compound  case  functional  remark  result
amorphous oxide with a metal composition of In:Ga:Zn = 1:4:1  O atom (neighbours Ga at 1.84 Å (which has 4 O), Ga at 1.95 Å (5 O), Ga at 2.06 Å (5 O); 3.13 Å from the defect) at an O vacancy (charge 0; the missing O was bonded to 1 In, 1 Ga and 1 Zn; nearest metals Ga at 1.5 Å, In at 1.6 Å, Zn at 2.2 Å, Ga at 3.3 Å and Ga at 3.6 Å)  LAK ΔSCF on r2SCAN geometries  not checked against measurements; a learned potential made the glass  core-level O 1s binding-energy shift (relative to its element's mean in the defect-free film) 0.21 eV
amorphous Al₂O₃ sandwiched between TaN(001) electrodes with 4.8 additional O atoms/nm²  O atom (bonded to 1 Ta at 1.86 Å and 1 Al at 1.91 Å with an angle of 109°; bonded to the added Ta; 4.1 Å into the amorphous Al2O3 from the electrode's outer plane) at Ta on Al's site (2.4 Å into the amorphous Al2O3 from the electrode's outer plane) in a stack  LAK ΔSCF on r2SCAN geometries  atoms' shifts narrowly missed their lab check; one small model of the interface; the stack has a lower, rebuilt form  core-level O 1s binding-energy shift (relative to the same atom without the defect) -0.24 eV
SiO2 on Si(110)  O atom (bonded to 2 Si at 1.62 to 1.64 Å with an angle of 135°; 3.7 Å from the defect's centre; 0.2 Å into the amorphous SiO2 from the interface) at interstitial H (charge +1; 1.7 Å into the Si from the interface) in a stack  PBEsol ΔSCF on HSE06 geometries  atoms' shifts narrowly missed their lab check; one small model of the interface  core-level O 1s binding-energy shift (relative to the mean line inside the amorphous SiO2 without the defect) -0.57 eV; initial-state part of the O 1s shift (relative to the mean line inside the amorphous SiO2 without the defect) 0.51 eV; final-state (screening) part of the O 1s shift (relative to the mean line inside the amorphous SiO2 without the defect) -1.08 eV
SiO2 on Si0.75Ge0.25(001) strained to Si  O atom (bonded to 2 Si at 1.61 to 1.67 Å with an angle of 131°; 3.1 Å from the defect's centre; 1.5 Å into the amorphous SiO2 from the interface) at a Si dangling bond (backed by two Si and one Ge, a centre of the Pb family) (charge -1; 0.7 Å into the Si0.75Ge0.25 from the interface) in a stack  r2SCAN ΔSCF on HSE06 geometries  atoms' shifts narrowly missed their lab check; one small model of the interface; the alloy is an ordered stand-in  core-level O 1s binding-energy shift (relative to the same atom without the defect) -0.67 eV
gaseous acetic acid (AcOH)  O atom (bonded to C), isolated gas-phase molecule  all-electron r2SCAN ΔSCF on r2SCAN+rVV10 geometries  -  core-level O 1s binding-energy shift (relative to O bonded to 2 H in gaseous H2O) -1.73 eV
amorphous Ga-Zn-O with Ga:Zn = 5:1  O atom (neighbours Ga at 1.80 Å (which has 4 O), Ga at 1.82 Å (5 O), Zn at 2.09 Å (5 O); 3.04 Å from the defect) at an O vacancy (charge +2; the missing O was bonded to 3 Ga; nearest metals Ga at 2.6 Å, Ga at 2.7 Å, Ga at 2.8 Å, Ga at 3.0 Å and Ga at 3.4 Å)  LAK ΔSCF on r2SCAN geometries  not checked against measurements; a learned potential made the glass; without the cell's charged background, about 0.2 eV higher per unit of positive charge  core-level O 1s binding-energy shift (relative to its element's mean in the defect-free film) -0.54 eV
orthorhombic Hf₀.₅Zr₀.₅O₂ sandwiched between two TiN(111) electrodes with 5.6 extra O/nm²  O atom (bonded to 2 Hf at 2.05 to 2.30 Å and 2 Zr at 2.10 to 2.46 Å; 2.5 Å from the defect's centre; 4.1 Å into the orthorhombic Hf0.5Zr0.5O2 from the electrode's outer plane that the polarization points away from) at an O vacancy (4.0 Å into the orthorhombic Hf0.5Zr0.5O2 from the electrode's outer plane that the polarization points away from) in a stack  r2SCAN ΔSCF  atoms' shifts narrowly missed their lab check; one small model of the interface; the oxide has a head-to-head domain wall; the shift's zero is unsure by a few tenths of an eV  core-level O 1s binding-energy shift (relative to the mean line 3 to 5.5 Å from the metal in the orthorhombic Hf0.5Zr0.5O2 without the defect) -0.35 eV
In₂O₃ in the amorphous state  O atom (neighbours In at 2.10 Å (which has 4 O), In at 2.17 Å (5 O), In at 2.24 Å (6 O), In at 2.41 Å (5 O); 2.57 Å from the defect) at an O vacancy (charge +2; the missing O was bonded to 3 In; nearest metals In at 2.2 Å, In at 2.4 Å, In at 2.6 Å, In at 3.0 Å and In at 3.4 Å)  r2SCAN ΔSCF  not checked against measurements; a learned potential made the glass; without the cell's charged background, about 0.2 eV higher per unit of positive charge  core-level O 1s binding-energy shift (relative to its element's mean in the defect-free film) 1.20 eV